hydrogen-passivated (2×1) reconstruction of the germanium (001) surface, outside the reaction site, reaction SiH2Cl2(g) → SiHCl2* + H* (dissociative adsorption; SiHCl2 goes to the Sn atom and H to the Ge atom) at the two atoms of one dimer (bare Ge and bare Sn), 2.56 nm² supercell | RPBE//r2SCAN+rVV10 (remark: not checked against measurements) | adsorption energy of the reactant before it reacts (negative values mean binding): 0.22 eV | energy of the product at the best site found, relative to the separated reactants: -0.40 eV
(100)-oriented Si0.5Ge0.5 with a 2×1 surface whose dimer atoms each carry one H, etch step (*Ge)(*Si)(*SiH)GeF + HF(g) → (*Si)(*SiH)GeF2 + *GeH (HF breaking the Ge-Ge back bond), Ge with F at 1.77 Å, Si at 2.40 and 2.47 Å and Ge at 2.44 Å in the initial state, 2.44 Å bond ruptured, 1.22 nm² per cell | rev-vdW-DF2//r2SCAN+rVV10 (remark: not checked against measurements; one random arrangement of the alloy) | ΔE_ads prior to reaction (< 0 when bound): -0.51 eV | reaction energy ΔEr (product relative to isolated reactants): 0.19 eV
adatom-reconstructed clean Ge(111)-2×2, reaction GeH3Cl(g) → GeH3* + Cl* (dissociative adsorption; GeH3 goes to the Ge rest atom and Cl to the Ge adatom) at an adatom and the nearest rest atom (bare Ge and bare Ge), 1.66 nm² supercell | r2SCAN+rVV10 (remark: not checked against measurements) | adsorption energy of the reactant before it reacts (negative values mean binding): -0.38 eV | ΔE_rxn from the separated reactants to the product: -1.43 eV
amorphous Al2O3 surface with an OH density of 7.2 nm⁻², reaction O-H* + WF6 → O-WF5* + HF (first ligand exchange), 1.11 nm² supercell | r2SCAN+rVV10 (remark: not checked against measurements; one patch of a glass that a learned potential made; other bonds change too) | adsorption energy of the reactant before it reacts (negative values mean binding): -1.42 eV | overall reaction energy, from separated reactants to separated products: -0.83 eV | reaction energy excluding product desorption (separated reactants to adsorbed products): -1.46 eV | E_des of the gaseous product: 0.64 eV